1. Mg2FeIr2 intermetallic in C2/m, monoclinic: r2SCAN net magnetization 0.00 Bohr magnetons per atom
2. bismuth indium fluoride BiInF6 in R-3, rhombohedral: r²SCAN+rVV10 net magnetization 0.00 Bohr magnetons per atom
3. scandium lead boride Sc2PbB3 in P-3m1, trigonal: r²SCAN+rVV10 net magnetization 0.00 Bohr magnetons per atom
4. rubidium hafnium zirconium nitride RbHf5Zr2N8 in P-6m2, hexagonal: r2SCAN net magnetization 0.00 Bohr magnetons per atom
5. CsSc6Ir5PtAl2Te2 in P-4m2, tetragonal: r2SCAN net magnetization 0.00 Bohr magnetons per atom
6. KBiSi2O4 in P-3m1, trigonal: r2SCAN net magnetization 0.00 Bohr magnetons per atom
7. NaCa14B5N15 in P4, tetragonal: r2SCAN net magnetization 0.00 Bohr magnetons per atom
8. PaSiSe in I4/mmm, tetragonal: r2SCAN (remark: the magnetic order is undecided) net magnetization 0.05 Bohr magnetons per atom
9. Ba2SrLa5Ga12 intermetallic in Pmm2, orthorhombic: r²SCAN+rVV10 net magnetization 0.05 Bohr magnetons per atom
10. Li2GeO3 in C2/c, monoclinic: PBEsol net magnetization 0.00 Bohr magnetons per atom
11. Pr8CoV3O16(AsO4)4 in I-4, tetragonal: r2SCAN (remark: 4f moments left out) net magnetization 0.00 Bohr magnetons per atom
12. KGaAl4O2N4 in I-4m2: r²SCAN+rVV10 net magnetization 0.00 Bohr magnetons per atom
13. cesium thallium fluoride CsTl3F4 in Pm, monoclinic: r²SCAN+rVV10 net magnetization 0.00 Bohr magnetons per atom
14. Na2Ba4C12H7 in P3m1, trigonal: r²SCAN+rVV10 net magnetization 0.00 Bohr magnetons per atom
15. Ba3Ge2N2 in P21/m: r²SCAN+rVV10 net magnetization 0.00 Bohr magnetons per atom
16. Cu2SiSe3 in Imm2: HSE06 net magnetization 0.00 Bohr magnetons per atom
17. BaTi15C12O6 in P6_3/mcm, hexagonal: r2SCAN net magnetization 0.00 Bohr magnetons per atom
18. Rh3Pd4As10P4 in P21/c: r2SCAN net magnetization 0.00 Bohr magnetons per atom
19. RbLa7Al4Si4As2Te2 in R-3m: r²SCAN+rVV10 net magnetization 0.00 Bohr magnetons per atom
20. orthorhombic CdP2: r2SCAN net magnetization 0.00 Bohr magnetons per atom
21. cesium magnesium antimonide CsMgSb in P4/nmm, tetragonal: r²SCAN+rVV10 net magnetization 0.00 Bohr magnetons per atom
22. HfAu intermetallic in P4/nmm, tetragonal: r2SCAN net magnetization 0.00 Bohr magnetons per atom
23. Ga3AlN4 in Pmn21: HSE06 net magnetization 0.00 Bohr magnetons per atom
24. Li31ZnO(CN2)15(OH) in Cm: r²SCAN+rVV10 net magnetization 0.00 Bohr magnetons per atom